Simulation summary

compound	system	functional	remark	out-of-plane polarization in the film's middle as a share of the bulk's [%]
polar tetragonal (P4mm) PbZr0.5Ti0.5O3(001) slab between the (001) faces of two short-circuited aluminum electrodes	17 cation planes thick, ending in PbO, ordered alloy, fcc Al strained to fit the film, abrupt single-domain model	r2SCAN+rVV10	not checked against measurements; an electrode reconstructed	94
orthorhombic (Pca2_1) Hf0.5Zr0.5O2(001) ferroelectric capacitor with Ti-terminated TiN(111) electrodes at zero bias	8 cation planes thick, ordered alloy, at -2% biaxial strain, rock-salt TiN strained to fit the film, abrupt single-domain model, polarization counted from cubic fluorite	r2SCAN+rVV10	not checked against measurements	92
ferroelectric Pca2_1 Hf0.5Zr0.5O2(001) film sandwiched between Mo(110) electrodes under short-circuit conditions	8 cation planes thick, ordered alloy, bcc Mo strained to fit the film, abrupt single-domain model, polarization counted from cubic fluorite, with 1/2 F added for each outermost cation at its top interface, polarized away from the top interface	r2SCAN+rVV10	not checked against measurements	104
polar tetragonal (P4mm) PbTiO3(001) slab between the (001) faces of two short-circuited platinum electrodes	17 cation planes thick, ending in TiO2, fcc Pt strained to fit the film, abrupt single-domain model, with Zr in place of all the outermost cations at its top interface, polarized toward the top interface	r2SCAN+rVV10	not checked against measurements; a band edge is near the Fermi level in r2SCAN+rVV10, so carriers may spill into the film	109
a shorted capacitor of tetragonal (P4mm) BaTiO3 (001) between Ir-ended IrAl(001) electrodes	16 cation planes thick, ending in TiO2 below and BaO above, CsCl-type IrAl strained to fit the film, abrupt single-domain model, polarized away from the top interface	r2SCAN+rVV10	not checked against measurements; the electrode is strained by up to 6.2%; carriers spilled into the film in r2SCAN+rVV10, so barriers and fields reflect a pinned band edge, not the interface	97
wurtzite AlN(0001) capacitor with short-circuited Cu(111) electrodes	8 cation planes thick, fcc Cu strained to fit the film, abrupt single-domain model	r2SCAN+rVV10	not checked against measurements	99
short-circuited CoSi2(001)/Hf0.5Zr0.5O2(001)/CoSi2(001) capacitor with a ferroelectric Pca2_1 film and Si-terminated electrodes	10 cation planes thick, ordered alloy, fluorite-type CoSi2 strained to fit the film, abrupt single-domain model, polarization counted from cubic fluorite	r2SCAN+rVV10	not checked against measurements; the electrode is strained by up to 5.1%	101
orthorhombic (Pca2_1) HfO2(001) ferroelectric capacitor with N-terminated ZrN(111) electrodes at zero bias	8 cation planes thick, rock-salt ZrN strained to fit the film, abrupt single-domain model, polarization counted from cubic fluorite	r2SCAN+rVV10	not checked against measurements; the electrode is strained by up to 6.9%; an electrode reconstructed	122